Calculated properties

We ran r2SCAN+rVV10 on Cu<sub>2</sub>Al<sub>2</sub>Se<sub>3</sub>S (C2) and found that its bulk modulus K is 79 GPa. We ran HSE06 on CdGa<sub>2</sub>SnAs<sub>4</sub> (I-42m) and found that its computed bandgap energy is 0.6 eV. When DyMnGe (Pnma) is calculated with r2SCAN, with independent particles, the k<sub>film</sub>(193 nm) is 2.08, the optical constant n of the film at a wavelength of 193 nm is 1.65 and the thickness giving an optical density (OD) of 3 at a wavelength of 193 nm is 52 nm. We ran r2SCAN+U on CaNi(CO<sub>3</sub>)<sub>2</sub> (R-3) and found that its lowest zone-center optical phonon frequency is 152 cm-1.